Simulation summary

formula  symmetry  functional  magnetic moment [μB per atom]
gudmundite (FeSbS)  -  r2SCAN+rVV10  0.0
Al<sub>2</sub>MgGeN<sub>4</sub>  I-4, #82  r2SCAN  0.0